Task: estimate the PBEsol (partly with r²SCAN force constants) + T-matrix and Boltzmann transport result for a titanium dopant on a carbon site (TiC) in 3C-CSi (q = +2, Ti displaced from the lattice site on relaxation, similar to a vacancy–interstitial complex, without phonon–carrier scattering) (remark: the same calculation in r2SCAN missed its lab check on dopants that give free carriers; the defect's scattering is probably a little low; may not be converged in the phonon mesh; from a small supercell, whose images affect the defect strongly).
Answer: κ_lat(300 K) at a defect concentration of 1×10¹⁷ cm⁻³ 480 W/mK, lattice thermal conductivity κL (300 K, 1e18 defects/cm³) 458 W/mK, phononic thermal conductivity at room temperature with 1 × 10¹⁹ defects per cubic centimetre 344 W/mK and lattice thermal conductivity κL (300 K, 1e20 defects/cm³) 170 W/mK

Task: estimate the PBEsol (partly with r²SCAN force constants) + T-matrix and Boltzmann transport result for an interstitial magnesium atom (Mgᵢ) in zinc-blende AlAs in F-43m (1×10²⁰ cm⁻³ of defects in the +2 charge state, neglecting phonon-carrier scattering) (remark: the same calculation in r2SCAN missed its lab check on dopants that give free carriers; the defect's scattering is probably a little low).
Answer: lattice thermal conductivity κL at room temperature with the defect modeled as a massless force-constant perturbation 43.4 W/mK